| Compound | Space group | Case | Method | Remark | Result |
|---|---|---|---|---|---|
| K3In2Cl5 | I4/mmm | - | PBEsol | - | hole mass (harmonic mean over directions) 0.442 m_e; shear modulus (Hill average) 8.31 GPa; Young's modulus (Hill average) 21.95 GPa; elastic constant C11 31.01 GPa; elastic constant C12 21.81 GPa |
| MgZn2S3 | P3m1, #156 | at 1 GPa | r2SCAN | - | volume 20 Å³/atom |
| Ba2SiS4 | Ama2 | on the lattice of Sr2SiS4 | PET-OMAD-S (machine-learned potential) | without LO-TO splitting | highest zone-center phonon 531 cm-1 |
| RbLiHfF6 | P312, #149 | - | HSE06 | doubtful | hole mass (harmonic mean over directions) 6.058 m_e |
| AgCuZnGeSe4 | I-4, #82 | - | PBEsol | - | theoretical band gap 0.0 eV |
| Sb2SnSe5 | P1, #1 | (001) biaxial strain, ε = -2.4% | GLLB-SC | - | theoretical band gap 2.3 eV |
| lithium hexachlorozirconate | R-3, #148 | - | LDA | - | theoretical smallest direct gap 3.596 eV |
| Sr2Cu2NiO2Se2 | I4/mmm, #139 | - | MACE-MPA-0 (machine-learned potential) | doubtful: it relaxed to a cell whose proportions differ from the given one's by over 8% | lowest optical phonon at the zone centre (negative if imaginary) -126.5 cm⁻¹ |
| Rb3K3Hg3Te2Se | Imm2, #44 | - | BEEF-vdW | - | energy of mixing from RbKHgTe and RbKHgSe in the F-43m structure -0.139 meV/atom |
| Ga2AlP2As | I-4m2 | at 4 GPa | PBEsol | - | lowest optical phonon at the zone centre (negative if imaginary) 77.30 cm⁻¹; mean lattice thermal conductivity at 300 K 30.33 W/(m K); lattice thermal conductivity across the c axis at 300 K 33.15 W/(m K); mean lattice thermal conductivity at 300 K with a single isotope of each element 30.78 W/(m K) |
| gallium orthoniobate | I-4, #82 | - | optPBE-vdW | - | formation energy -2.4 eV/atom |
| ZrNb3C2N2 | P3m1, #156 | lattice parameters set to TaNb3C2N2 values | r2SCAN+SOC | - | density of states within about 0.2 eV of the Fermi level 0.557 states/eV per atom |
| Cd6S5Se | R3m | - | rev-vdW-DF2 | - | hole mass (harmonic mean over directions) 0.322 m_e |
| HfSi2C3 | P3m1, #156 | - | LAK | - | hole mass (harmonic mean over directions) 2.104 m_e |
| Sn2TiSe4Te2 | C2/m | at 4.5 GPa | rVV10 | - | lowest optical phonon at the zone centre (negative if imaginary) 41.12 cm⁻¹ |
| TaNb3W2Mo2 | I4mm, #107 | - | PBEsol | - | bulk modulus 245 GPa |